Calculated properties

We ran r²SCAN on the (10-10) TiCoGe surface in P6<sub>3</sub>mc (13.7 Å film) and found that its surface formation energy is 2.50 J/m2. We ran r²SCAN on the (010) TaSn<sub>2</sub> surface in Fddd (7.3 Å film) and found that its surface formation energy is 1.30 J/m2. We ran PBEsol on the (100) IrB surface in Cmcm (10.1 Å film) and found that its surface formation energy is 2.61 J/m2. We ran HSE12+SOC on the (001) YAl surface in Cmcm (11.0 Å film) (remark: doubtful: it includes the strain energy of another functional's geometry) and found that its surface formation energy is 1.18 J/m2. When the (010) RbHgF<sub>2</sub>Br surface in P2<sub>1</sub>/m (4.8 Å film) is calculated with PBEsol, the surface formation energy is 0.13 J/m2. We ran optB86b-vdW on the (110) surface of Ag4Al3 in C2/m (8.3 Å film) (remark: doubtful: it includes the strain energy of another functional's geometry) and found that its surface formation energy is 1.15 J/m2. When the (110) CaYRh<sub>2</sub> surface in P4/mmm (7.1 Å film) is calculated with r²SCAN, the surface formation energy is 1.34 J/m2. We ran r²SCAN on the (110) surface of NbMnCoGa in F-43m (4.2 Å film) (remark: doubtful: it includes the strain energy of another functional's geometry) and found that its surface formation energy is 1.84 J/m2. When the (10-10) CaC<sub>6</sub> surface in R-3m (5.0 Å film) is calculated with HSEsol (remark: doubtful: it includes the strain energy of another functional's geometry), the surface formation energy is 2.90 J/m2. When the (010) CuAlSSe surface in Cc (3.8 Å film) is calculated with HSE06, the surface formation energy is 0.40 J/m2. We ran HSE12s on the (010) surface of Cs2ZnSi in Cmcm (19.4 Å film) (remark: doubtful: it includes the strain energy of another functional's geometry) and found that its surface formation energy is 0.34 J/m2. When the (110) surface of WMn2Al in Fm-3m (8.3 Å film) is calculated with PBEsol, the surface formation energy is 2.91 J/m2. When the (001) SrHN surface in Cmcm (16.3 Å film) is calculated with r²SCAN, the surface formation energy is 0.37 J/m2. We ran PBEsol on the (100) surface of Ca2Ag3In2 in C2/m (5.1 Å film) and found that its surface formation energy is 0.74 J/m2. We ran TM on the (110) Pt<sub>4</sub>Ag surface in C2/m (7.8 Å film) (remark: doubtful: it includes the strain energy of another functional's geometry) and found that its surface formation energy is 2.33 J/m2. We ran PET-MAD-S 1.6 (machine-learned potential) on the (010) URuB<sub>4</sub> surface in Cmmm (14.0 Å film) and found that its surface formation energy is 2.88 J/m2. When the (10-10) Fe<sub>3</sub>As surface in P6<sub>3</sub>/mmc (4.3 Å film) is calculated with mBEEF (remark: doubtful: it includes the strain energy of another functional's geometry), the surface formation energy is 0.85 J/m2. We ran MACE-MPA-0 (machine-learned potential) on the (11-20) Ir<sub>2</sub>CoAl surface in P3m1 (6.8 Å film) and found that its surface formation energy is 2.19 J/m2. When the (100) V<sub>4</sub>Ru<sub>4</sub>Ni<sub>5</sub> surface in I4/m (13.8 Å film) is calculated with PET-OMat-S (machine-learned potential), the surface formation energy is 2.79 J/m2. When the (110) surface of ZrAgZn2 in Fm-3m (11.3 Å film) is calculated with PBEsol, the surface formation energy is 1.52 J/m2. We ran MACE-MPA-0 (machine-learned potential) on the (110) Ni<sub>5</sub>CuAl<sub>4</sub> surface in P4/mmm (6.1 Å film) and found that its surface formation energy is 1.58 J/m2. When the (001) SbP<sub>5</sub> surface in P2<sub>1</sub>/m (5.4 Å film) is calculated with PBEsol, the surface formation energy is 0.42 J/m2. We ran PBEsol on the (110) BaPt<sub>2</sub>As surface in I-42d (7.3 Å film) and found that its surface formation energy is 0.89 J/m2. We ran vdW-DF2 on the (110) HfZrCoNi surface in Amm2 (6.3 Å film) (remark: doubtful: it includes the strain energy of another functional's geometry) and found that its surface formation energy is 1.62 J/m2. We ran EAM (force field) on the (0001) PtAu<sub>8</sub>Ag<sub>6</sub> surface in R-3 (11.6 Å film) and found that its surface formation energy is 1.08 J/m2. When the (001) surface of SrY2F8 in C2 (5.1 Å film) is calculated with SevenNet-0 (machine-learned potential), the surface formation energy is 0.39 J/m2. We ran HISS on the (100) TiRhPtZn surface in I-4m2 (10.0 Å film) (remark: doubtful: it includes the strain energy of another functional's geometry) and found that its surface formation energy is 2.57 J/m2. When the (110) Sc<sub>4</sub>NbCo<sub>5</sub> surface in P4/mmm (8.7 Å film) is calculated with r²SCAN, the surface formation energy is 1.95 J/m2. When the (110) surface of La4YIn5 in P4/mmm (8.1 Å film) is calculated with PBEsol (remark: doubtful: the cell's symmetry or starting geometry may have kept it from a lower structure), the surface formation energy is 0.96 J/m2. We ran r²SCAN on the (10-11) MgAg<sub>3</sub>In<sub>3</sub> surface in R-3 (12.7 Å film) and found that its surface formation energy is 0.79 J/m2. When the (100) YNiCuSi<sub>2</sub> surface in I-4m2 (7.9 Å film) is calculated with HSE06 (remark: doubtful: it includes the strain energy of another functional's geometry), the surface formation energy is 1.87 J/m2. When the (110) surface of Ca4ZrPd5 in P4/mmm (9.7 Å film) is calculated with HSE06 (remark: doubtful: it includes the strain energy of another functional's geometry), the surface formation energy is 0.80 J/m2.